* amorphous indium gallium zinc oxide with an atomic ratio of In:Ga:Zn = 1:3:6, O atom (bonded to 4 Zn; 3.40 Å from the defect) at interstitial H (charge -1; as H on metal; nearest metals Zn at 1.7 Å, In at 1.8 Å, In at 2.7 Å, Zn at 3.3 Å and In at 3.4 Å): DFT-r2SCAN (remark: such values missed their lab check; a learned potential made the glass; usually not the lowest form at this charge) C_Q (e²qQ/h) of ¹⁷O -1.83 MHz, η (EFG) 0.80
* amorphous SiO₂ with a surface OH concentration of 4.1 × 10¹⁴ cm⁻², etch step (*O)3Si(OH) + HCl(g) → (*O)2SiCl(OH) + *OH (HCl breaking the Si-O back bond), 1.45 nm² cell, Si site starting with 1.60, 1.63, 1.64 and 1.64 Å bonds to O: transition-state theory on RPBE//r²SCAN+rVV10 (remark: r2SCAN+rVV10 missed its lab check on barriers; one patch of a glass that a learned potential made; one site of one small amorphous model; the surface is metastable, as it has a lower form) log10(rate/s⁻¹) per free site, from the gas at 1 Torr and 25 °C -22.5, log10(rate/s⁻¹) per free site, from the gas at 1 Torr and 250 °C -11.9, log10(rate/s⁻¹) per free site, from the gas at 1 Torr and 600 °C -6.1